{"compound": "Mg1 Pd1 Sr1 Zn1", "space_group": "R3m", "method": "HSE06", "density of states within about 0.4 eV of the Fermi level [states/eV per atom]": 0.420}
{"compound": "HfPtPd2", "space_group": "P4/mmm", "system": "Cu substituting for Pd, 25% Cu", "method": "PBEsol", "density of states within about 0.4 eV of the Fermi level [states/eV per atom]": 0.711}
{"compound": "Au1 Ni1 V2", "space_group": "P4/mmm", "system": "neutral Ni vacancy (Vac_{Ni}), 32-atom cell", "method": "r2SCAN", "density of states within about 0.4 eV of the Fermi level [states/eV per atom]": 1.001}
{"compound": "Cu10Al3ZnGa2", "space_group": "Amm2", "method": "r2SCAN", "density of states within about 0.4 eV of the Fermi level [states/eV per atom]": 0.204}
{"compound": "ordered Ta0.5Nb0.5C", "space_group": "P-3m1", "method": "rev-vdW-DF2", "density of states within about 0.4 eV of the Fermi level [states/eV per atom]": 0.427}
{"compound": "HfTiMo2N4", "space_group": "C2/m", "system": "neutral Hf vacancy, 32-atom cell", "method": "HSE06", "density of states within about 0.4 eV of the Fermi level [states/eV per atom]": 0.353}
{"compound": "ordered Ba0.5Sr0.5Pt4B", "space_group": "P6/mmm", "system": "neutral antisite Pt on the B sublattice (Pt_{B}), 36-atom cell", "method": "HSE06", "density of states within about 0.4 eV of the Fermi level [states/eV per atom]": 0.384}
{"compound": "L12 Ni3Fe", "method": "MS-PBEl", "density of states within about 0.4 eV of the Fermi level [states/eV per atom]": 0.674, "spin polarisation near the Fermi level [%]": -60.27, "largest spin moment on one atom [μB]": 3.056, "experiment": "ordered moment 3.1 μB (single crystal, for Fe, 300 K, atomically ordered, neutron scattering)"}
{"compound": "Al1 Co1 Cu1", "space_group": "I4mm", "method": "MS1", "density of states within about 0.4 eV of the Fermi level [states/eV per atom]": 0.525}
{"compound": "Pd1 Pt6 V1", "space_group": "P4/mmm", "method": "HSE12s", "density of states within about 0.4 eV of the Fermi level [states/eV per atom]": 0.705}
{"compound": "RuPtO4", "space_group": "P21/c", "method": "OFR2", "density of states within about 0.4 eV of the Fermi level [states/eV per atom]": 0.481}
{"compound": "A15 Nb3Si", "space_group": "Pm-3n", "system": "Pd substituting for Nb, 1 in 24", "method": "r2SCAN", "density of states within about 0.4 eV of the Fermi level [states/eV per atom]": 0.836}
{"compound": "Au3 Mg2 Sc2 Zn1", "space_group": "P-4m2", "method": "PBEsol", "density of states within about 0.4 eV of the Fermi level [states/eV per atom]": 0.489}
{"compound": "Mg3Ru3Ga2B", "space_group": "P31m", "system": "Mn substituting for Mg, 1 in 9", "method": "HSE06", "density of states within about 0.4 eV of the Fermi level [states/eV per atom]": 0.306, "spin polarisation near the Fermi level [%]": 5.33, "net spin moment of the cell [μB]": 4.51, "largest spin moment on one atom [μB]": 4.068}
{"compound": "Co6 Ir1 Ni5", "space_group": "Cmmm", "system": "neutral antisite Ni on the Co sublattice (Ni_{Co}) (next to 4 Co, 2 Ir and 6 Ni), 36-atom cell", "method": "HSE12s", "remark": "doubtful: the cells may be in different spin or electronic states, so their differences needn't come from the stated change", "density of states within about 0.4 eV of the Fermi level [states/eV per atom]": 0.254, "spin polarisation near the Fermi level [%]": -26.30, "net spin moment of the cell [μB]": 52.91, "largest spin moment on one atom [μB]": 2.379}
{"compound": "Rh1 Ta1", "space_group": "P21/m", "method": "SOGGA", "density of states within about 0.4 eV of the Fermi level [states/eV per atom]": 0.728}
{"compound": "Pd1 Ru1 Zr2", "space_group": "P4/mmm", "system": "neutral antisite Zr on the Pd sublattice (Zr_{Pd}), 32-atom cell", "method": "HISS", "density of states within about 0.4 eV of the Fermi level [states/eV per atom]": 0.649}
{"compound": "As2 Hf6 Pd1", "space_group": "P31m", "system": "substitutional Ta on the Hf site (Ta_{Hf}) (4-fold site), 1 in 18", "method": "HSE06", "density of states within about 0.4 eV of the Fermi level [states/eV per atom]": 0.439}
{"compound": "Cu7Ge", "space_group": "Fm-3m", "method": "PBEsol", "remark": "doubtful", "density of states within about 0.4 eV of the Fermi level [states/eV per atom]": 0.311}
{"compound": "C2 Cr1 Ta1 V1", "space_group": "R3m", "method": "HISS", "density of states within about 0.4 eV of the Fermi level [states/eV per atom]": 0.473}
{"compound": "BaMgGa", "space_group": "P4/nmm", "system": "In substituting for Mg, 1 in 8", "method": "r2SCAN", "density of states within about 0.4 eV of the Fermi level [states/eV per atom]": 0.615}
{"compound": "As3 Ca2 Mg5 N2", "space_group": "I4/mmm", "method": "WC", "density of states within about 0.4 eV of the Fermi level [states/eV per atom]": 0.468}
{"compound": "Cu2 Mg3 Pt1 Y3", "space_group": "P-62m", "method": "LDA", "density of states within about 0.4 eV of the Fermi level [states/eV per atom]": 0.918}
{"compound": "hafnium indium carbide", "space_group": "R3m", "system": "substitutional Nb on the Hf site (Nb_{Hf}) (site 1 of 2), 1 in 14", "method": "HISS", "density of states within about 0.4 eV of the Fermi level [states/eV per atom]": 0.234}